First-principles data

We ran RPBE-D3//r²SCAN+rVV10 on HNEtMe adsorbed on hydroxylated monoclinic HfO2(-111), with 2.3 terminal OH and 2.3 bridging OH per nm² (coverage 0.76 per nm², intact) (remark: not checked against measurements) and found that its binding energy to the surface (negative if bound) is -1.34 eV.
When an O atom (neighbours Ga at 1.84 Å (which has 4 O), Ga at 1.84 Å (4 O), In at 2.18 Å (5 O)) in low-density a-InGaZnO4 (ρ = 4.75 g/cm³) (defect-free, melt-quenched sample 2, broadened by 1 eV, energy scale aligned to the experimental peak of ZnO) is calculated with r²SCAN with a full core hole (remark: not checked against measurements; a learned potential made the glass), the σ_peak of the O K-edge absorption (single peak) is 0.98 Mb.
When a freestanding [110]-oriented nanowire, 0.86 nm in diameter, of AlNi (#221) (20-atom Al10Ni10 repeat unit) is calculated with RPBE on rescaled r²SCAN geometries, the N(EF) is 0.656 states/(eV atom).
When the GaN(10-10)-supported Ni_4 cluster (bare support) (non-reacted adsorption configuration) is calculated with HSE06+D3(BJ)//r²SCAN+rVV10 (remark: the same calculation in r2SCAN+rVV10 missed its lab check; the program warned about an electronic state), the energy of the heaped or upright form less the flat-lying form is 1.44 eV.